DFT results

According to HSE06 hybrid DFT, Rb3K3MnBr8 (R-3m) has a calculated band gap of 4.57 eV.
According to HSE06 hybrid DFT, CsDy(SeO4)2 (P-3) (remark: 4f levels left out) has a calculated band gap of 6.24 eV.
According to HSE06 hybrid DFT, ZnTiF6·6H2O (R-3) has a calculated band gap of 5.36 eV.
According to HSE06 hybrid DFT, Na2Ce2US6 (C2/m) has a calculated band gap of 2.67 eV.
According to HSE06 hybrid DFT, LiIrAg2H6 (P-3m1) has a calculated band gap of 2.48 eV.
According to HSE06 hybrid DFT, Rb3Ag2PdCl9 (P-3m1) has a calculated band gap of 0.00 eV.
According to r2SCAN meta-GGA, Ce5Am2O13 (R3m) has a calculated band gap of 0.00 eV.
At the r2SCAN+rVV10 level, C12H16ClN (P21) shows a calculated band gap of 4.70 eV.
According to HSE06 hybrid DFT, Ba3Sr3Sb4As2 (P-62m) has a calculated band gap of 0.52 eV.
At the r2SCAN meta-GGA level, Sc2Zr2CBi2 (I4/mmm) shows a calculated band gap of 0.00 eV.
According to r2SCAN+rVV10, C3H3O2N4I (P-1) has a calculated band gap of 2.19 eV.
At the r2SCAN+U level, BiNiO4 (I41md) shows a calculated band gap of 0.30 eV.
According to HSE06 hybrid DFT, BaSr2As6 (Cmmm) has a calculated band gap of 0.00 eV.
At the HSE06 hybrid DFT level, YAm3Ti4O12 (P1) shows a calculated band gap of 0.21 eV.
According to HSE06 hybrid DFT, InPuO4(OH)2 (P-1) has a calculated band gap of 3.02 eV.
At the GW (G0W0@r2SCAN) level, Ca2Ag3RuO6 (C2/m) shows a calculated band gap of 1.62 eV.